DFT results

monoclinic TaS3 (P21/m), r2SCAN structure, axes b < a < c / r2SCAN with spin–orbit coupling (remark: without dispersion, so weakly bound layers or chains may lie too far apart) / mean Fermi velocity 5.59 ×10⁵ m/s
AlPtY (Pnma), at the r2SCAN equilibrium geometry, lattice constants ordered b < a < c / DFT (PBEsol) / mean Fermi velocity 4.66 ×10⁵ m/s
AgScGe (P-62m), r2SCAN lattice parameters and atomic positions / DFT (r2SCAN) / mean Fermi velocity 3.26 ×10⁵ m/s
ditantalum boride (Ta2B) (I4/mcm), r2SCAN lattice parameters and atomic positions / DFT (PBEsol) (remark: the lattice has imaginary phonons at 295 K in one or more functionals) / mean Fermi velocity 5.02 ×10⁵ m/s
rock-salt SnAs (Fm-3m), r2SCAN structure / LAK / mean Fermi velocity 15.2 ×10⁵ m/s
potassium-intercalated graphite (KC8), r2SCAN-relaxed structure, a < b < c / LAK / mean Fermi velocity 7.16 ×10⁵ m/s
AlPtHf (P-62c), r2SCAN lattice parameters and atomic positions / hybrid DFT (HSE06) / mean Fermi velocity 2.67 ×10⁵ m/s
Nb3Ir (Pm-3n), r2SCAN structure / DFT (r2SCAN) / mean Fermi velocity 4.88 ×10⁵ m/s
Heusler LuPd2In (Fm-3m), r2SCAN structure / r2SCAN with spin–orbit coupling / mean Fermi velocity 8.07 ×10⁵ m/s
Pt4LaGe12 (Im-3), r2SCAN lattice parameters and atomic positions / DFT (PBEsol) / mean Fermi velocity 4.47 ×10⁵ m/s
MgBaSi (P4/nmm), r2SCAN lattice parameters and atomic positions / LAK (remark: its Fermi surface is small, so slight doping could change this greatly) / mean Fermi velocity 4.38 ×10⁵ m/s
ditantalum silicide (Ta2Si) (I4/mcm), r2SCAN lattice parameters and atomic positions / r2SCAN with spin–orbit coupling / mean Fermi velocity 4.20 ×10⁵ m/s
OsZr (Pm-3m), r2SCAN lattice parameters and atomic positions / hybrid DFT (HSE06) / mean Fermi velocity 9.86 ×10⁵ m/s
Lu3Ni6Si2 (Im-3m), r2SCAN structure / r2SCAN with spin–orbit coupling / mean Fermi velocity 2.26 ×10⁵ m/s
Sn4Pt (Ccce), relaxed using the r2SCAN functional, c the shortest axis and b the longest / DFT (r2SCAN) / mean Fermi velocity 7.30 ×10⁵ m/s
RbC8 (Fddd), r2SCAN structure, axes a < b < c / LAK / mean Fermi velocity 7.16 ×10⁵ m/s